Calculated properties

| Compound | Space group | Theory | Result |
|---|---|---|---|
| Tl2Ba2CuO6 | Cmce | r2SCAN | relative change in magnetic moment per unit volumetric strain, (dM/M)/(dV/V) 1.99; bulk modulus (K) 77.5 GPa |
| Ta5RhPt4 | P4/mmm, tetragonal | r2SCAN | avg. Bader vol. (Ta) 13.5 Å³; avg. Bader vol. (Rh) 17.0 Å³; avg. Bader vol. (Pt) 18.9 Å³ |
| ZrNiPdGa | F-43m, cubic | r2SCAN | ε_1 at 633 nm 7.9; ε″(633 nm) 15 |
| Cs5AsP4S12 | P42/m | r2SCAN+rVV10 shifted to the HSE06 gap | E_onset (direct absorption, α = 1/μm) 3.18 eV; theoretical optical absorption onset relative to E_g 0.11 eV; E_onset (direct absorption, α = 10/μm) 3.47 eV; direct-transition absorption coefficient α(589 nm) 0.00 per μm; limiting efficiency of a 0.5-micrometre-thick solar cell based on the direct absorption spectrum 2.9 % |
| Sc6Ru5Zn | Immm | r2SCAN | resistivity–mean free path product along the worst axis 13.6 ×10⁻¹⁶ Ω m² |
| YHf2Ru3 | P4/mmm, tetragonal | r2SCAN | ε_2^inter(0.5 eV) 26; ε_2^inter(0.75 eV) 11; ε_2^inter(1 eV) 11; ε_2^inter(1.25 eV) 19; ε_2^inter(1.5 eV) 25; ε_2^inter(2 eV) 19 |
| ordered SrMg2.5Zn2.5 | Pmmm, orthorhombic | r2SCAN | elastic modulus c11 103 GPa; elastic modulus c12 23.1 GPa; elastic modulus c13 19.9 GPa; elastic modulus c22 75.7 GPa; elastic modulus c23 21.0 GPa; elastic modulus c33 75.3 GPa |
| Sc4CoSb | C2/c, monoclinic | r2SCAN | Sc–Co nearest-neighbor distance 2.60 angstrom; Sc–Sb nearest-neighbor distance 3.01 angstrom |
| Ti2NiN | Cmcm, orthorhombic | r2SCAN | lightness (L*) 79; CIELAB a* -3; CIE b* 2; chroma C* 4 |
| Fe2Pd2Pt5 | C2/m, monoclinic | r2SCAN | unsigned on-site spin magnetic moment (Fe, w/ SOC) 3.45 μ_B; unsigned on-site spin magnetic moment (Pd, w/ SOC) 0.30 μ_B; unsigned on-site spin magnetic moment (Pt, w/ SOC) 0.33 μ_B; net spin magnetisation including spin-orbit coupling 8.86 μB per formula unit |
| TiS | P-6m2 | r2SCAN | S NQCC (absolute value) 1.12 MHz; highest ν_NQR(S) 0.559 MHz |
| Fe2Ga3 | P-3m1, trigonal | r2SCAN | lightness (L*) 75; CIELAB a* 3; CIE b* -2; chroma C* 4 |
| Sr6PdAg2 | P2_1/c, monoclinic | r2SCAN | avg. Bader vol. (Sr) 31.0 Å³; avg. Bader vol. (Pd) 47.3 Å³; avg. Bader vol. (Ag) 60.0 Å³ |
| BaGa4Te7 | Pmn2_1, orthorhombic | r2SCAN+rVV10 | elastic modulus c44 9.9 GPa; elastic modulus c55 9.6 GPa; elastic modulus c66 7.3 GPa |
| MoRuRhIr | Pmmm, orthorhombic | r2SCAN | width of the energy range where the principal components of Re ε differ in sign 0.00 eV; average interband contribution to Im(ε) in the 800–2500 nm range 80 |
| Sr4Ag3In | Pmm2 | r2SCAN | ΔE_f -0.33 eV per atom |